Task: estimate the optB88-vdW result for the (100) face of thallium mercury tin telluride (Tl2HgSnTe4) (space group I-42m, #121) (film thickness 16.8 Å) (remark: doubtful: it includes the strain energy of another functional's geometry).
Answer: surface energy 0.30 J/m2

Task: estimate the DFT (r2SCAN) result for the (11-20) surface of Ba2AuP (space group R-3m) (18.5 Å film).
Answer: surface energy 0.62 J/m2

Q: What does DFT (PBEsol) give for the (001) surface of SrPd5Bi2 (space group Immm) (11.5 Å film)?
A: The surface energy is 1.01 J/m2.

Q: What does DFT (PBEsol) give for the intermetallic ScZr2Rh4Zn(11-20) surface (space group R-3m, #166) (film thickness 9.0 Å)?
A: The surface energy is 1.79 J/m2.

Task: estimate the SevenNet-l3i5 (machine-learned potential) result for the intermetallic SrAu2Cu(10-10) surface (space group R-3m, #166) (film thickness 3.8 Å).
Answer: surface energy 0.75 J/m2

Task: estimate the DFT (r2SCAN) result for the (11-20) surface of PdAg5Sn2 (space group P3m1) (4.6 Å film).
Answer: surface energy 0.72 J/m2

Task: estimate the hybrid DFT (HSE06) result for the Sc5CN4(001) surface (space group I4/m, #87) (film thickness 9.0 Å) (remark: doubtful: it includes the strain energy of another functional's geometry).
Answer: surface energy 1.38 J/m2

Task: estimate the PET-OMAD-S (machine-learned potential) result for the (110) surface of IrRhZnAl (space group F-43m) (4.2 Å film).
Answer: surface energy 2.13 J/m2

Task: estimate the DFT (r2SCAN) result for the intermetallic Y6CoCu5(001) surface (space group Immm, #71) (film thickness 21.6 Å).
Answer: surface energy 1.13 J/m2

Task: estimate the DFT (r2SCAN) result for the (001) face of SrTeO4 (strontium tellurate) (space group C2/c, #15) (film thickness 6.2 Å) (remark: doubtful: it includes the strain energy of another functional's geometry).
Answer: surface energy 0.92 J/m2

Task: estimate the DFT (LDA) result for the (110) face of USb (uranium antimonide) (space group Pm-3m, #221) (film thickness 15.6 Å) (remark: doubtful: it includes the strain energy of another functional's geometry).
Answer: surface energy 1.04 J/m2

Task: estimate the DFT (r2SCAN) result for the intermetallic Fe5Pt3PdNi(110) surface (space group P4mm, #99) (film thickness 3.8 Å).
Answer: surface energy 2.14 J/m2

Task: estimate the DFT (r2SCAN) result for the (100) face of niobium copper silicide (Nb2CuSi2) (space group Immm, #71) (film thickness 5.5 Å).
Answer: surface energy 2.62 J/m2

Task: estimate the HSEsol result for the intermetallic Pt3Cu4(101) surface (space group I4/mmm, #139) (film thickness 8.2 Å) (remark: doubtful: it includes the strain energy of another functional's geometry).
Answer: surface energy 2.08 J/m2

Task: estimate the r2SCAN+SOC result for the WC-type hafnium monosulfide(11-20) surface (film thickness 6.7 Å) (remark: doubtful: it includes the strain energy of another functional's geometry).
Answer: surface energy 1.95 J/m2

Task: estimate the HSE03 result for the (010) surface of Fe5Ni (space group C2/m) (14.6 Å film) (remark: not the ground state; doubtful: it includes the strain energy of another functional's geometry).
Answer: surface energy 0.48 J/m2

Q: What does DFT (r2SCAN) give for the (100) face of cadmium zinc selenide (CdZnSe2) (space group Pmn21, #31) (film thickness 6.2 Å)?
A: The surface energy is 0.35 J/m2.

Q: What does DFT (r2SCAN) give for the intermetallic NiAgCu5(11-20) surface (space group R3m, #160) (film thickness 6.5 Å)?
A: The surface energy is 1.56 J/m2.

Task: estimate the PET-OMat-S (machine-learned potential) result for the (100) face of lithium thallium manganese bromide (Li2TlMnBr6) (space group P-1, #2) (film thickness 20.8 Å).
Answer: surface energy 0.09 J/m2

Q: What does r2SCAN+SOC give for the intermetallic Ru2AuAl3(110) surface (space group P4/mmm, #123) (film thickness 6.5 Å) (remark: doubtful: it includes the strain energy of another functional's geometry)?
A: The surface energy is 1.87 J/m2.

Task: estimate the hybrid DFT (HSE06) result for the intermetallic V3Ru(110) surface (space group Fm-3m, #225) (film thickness 8.4 Å) (remark: doubtful: it includes the strain energy of another functional's geometry).
Answer: surface energy 3.13 J/m2

Task: estimate the SOGGA result for the (010) face of hafnium phosphide (Hf3P) (space group Cmcm, #63) (film thickness 10.2 Å) (remark: doubtful: it includes the strain energy of another functional's geometry).
Answer: surface energy 2.15 J/m2

Task: estimate the DFT (PBEsol) result for the (001) face of gold tin germanide (Au3Sn2Ge2) (space group C2/m, #12) (film thickness 12.5 Å).
Answer: surface energy 0.75 J/m2

Q: What does PET-OMat-S (machine-learned potential) give for the intermetallic Co4Pt(110) surface (space group I4/m, #87) (film thickness 12.0 Å)?
A: The surface energy is 2.51 J/m2.